Calculated properties

Task: estimate the HSE06 on r²SCAN geometries result for a Zn atom (bonded to 5 O at 1.97 to 2.27 Å) in a-InGaZnO4 at a low density of 5.24 g/cm³ (defect-free, quenched sample 2) (remark: such values missed their lab check; a learned potential made the glass).
Answer: ⁶⁷Zn quadrupole coupling constant (C_Q) 34.7 MHz